First-principles data

formula & symmetry & case & functional & remark & result & experimental value \\
\hline
TaCl5 (tantalum(V) chloride) & P21/c, monoclinic & - & HSE & - & computed smallest direct gap 3.956 eV & - \\
ZrCl4 (zirconium(IV) chloride) & P2/c, monoclinic & external pressure of 4 GPa & r2SCAN+D3(BJ) & - & electron effective mass 1.50 m_e & - \\
ordered Ta0.5Nb0.5O2 & Cmmm, orthorhombic & - & RPBE & - & computed band gap 0.00 eV & - \\
ScAlO3 (scandium orthoaluminate) & R3c, rhombohedral & - & GGA-PBE & doubtful & electron effective mass 2.86 m_e & - \\
CdI2-type nickel(IV) oxide & - & (0001) in-plane biaxial strain of -1.5% & HSE & - & computed smallest direct gap 2.724 eV & - \\
Pd3Nb2Se8 & Pbam & +2% biaxial strain in the (001) plane & PET-MAD-S 1.6 (machine-learned potential) & - & energy relative to the unstrained cell 2.325 meV/atom; mean in-plane stress, positive in tension 0.860 GPa & - \\
ZrGeSi2O8 & Pm & - & GGA-PBE & - & volume 9.7 Å³/atom & - \\
Ni (nickel) & - & - & r²SCAN & - & magnetic moment 0.70 μB/atom & saturation moment per atom 0.61 μB (fcc, 0 K) \\
Se (elemental selenium) & Pm-3m, cubic & (001) in-plane biaxial strain of +3.6% & GGA-PBEsol & - & density of states within about 0.2 eV of the Fermi level 0.538 states/eV per atom; mean in-plane stress, positive in tension 5.045 GPa & - \\
SrPbGe2O6 & P4/mmm & - & GGA-PBEsol & - & lattice constant a 5.407 Å; lattice constant c 3.828 Å; density 7.955 g/cm³; mean distance to the nearest neighbour 2.069 Å & - \\
AuCuAl2O4 & P-6m2, hexagonal & - & SevenNet-l3i5 (machine-learned potential) & - & lowest optical phonon at the zone centre (negative if imaginary) 67.96 cm⁻¹ & - \\
Ti3Mn2Al2B3 & R-3m, rhombohedral & - & GGA-PBE & - & largest spin moment on one atom 1.690 μB & - \\
BeCd4Zn3Te8 & Pm & -1% biaxial strain in the (100) plane & PBE0@PBE & - & computed smallest direct gap 2.713 eV & - \\
YInGa2O6 & R3, rhombohedral & - & GGA-PBEsol & - & volume 11.2 Å³/atom & - \\
LiAg7O4 & C2/m, monoclinic & (100) in-plane biaxial strain of -1.5% & GGA-PBEsol & - & longest distance from Ag to its first shell of neighbours 2.046 Å; strain normal to the (100) plane 2.839 % & - \\
Hf4Ti3N7 & R-3m, rhombohedral & [0001] axis strained uniaxially by +1.5% & r²SCAN & - & mean transverse strain -0.412 % & - \\
Pt2Pd4GeSi2 & Amm2 & -0.8% uniaxial strain along [001] & SevenNet-l3i5 (machine-learned potential) & - & volume 15.0 Å³/atom & - \\
LaLuO3 (lanthanum lutetium oxide) & P3m1, trigonal & - & SevenNet-0+D3(BJ) (machine-learned potential) & - & formation energy -3.60 eV/atom & - \\
MgCd2CuO4 & Amm2 & - & DFT-LDA & doubtful: it includes the strain energy of another functional's geometry & formation energy -1.44 eV/atom & - \\
Mn2Ni4HgGe & R-3m, rhombohedral & - & r²SCAN & - & density of states within about 0.2 eV of the Fermi level 0.700 states/eV per atom; spin polarisation near the Fermi level -44.58 %; largest spin moment on one atom 3.791 μB & - \\
ordered Hf0.5Zr0.5NbO4 & P2, monoclinic & - & MACE-MPA-0 (machine-learned potential) & - & shear modulus (Hill average) 60.91 GPa; Young's modulus (Hill average) 165.1 GPa; Poisson's ratio (Hill average) 0.355; longitudinal speed of sound in a polycrystal 6.486 km/s; transverse speed of sound in a polycrystal 3.072 km/s; elastic Debye temperature 443.3 K & - \\
Mn2Pd3Ni3 & P-4m2, tetragonal & - & MACE-MPA-0 (machine-learned potential) & - & volume 13.5 Å³/atom & - \\
Rb2MnSe2 & Ibam, orthorhombic & - & AM05 & - & largest spin moment on one atom 4.398 μB & - \\
cubic BaF2 & Fm-3m & -3% biaxial strain in the (110) plane & PW91 & - & computed band gap 6.82 eV & unstrained BaF2 (Fm-3m): band gap 10.5 eV \\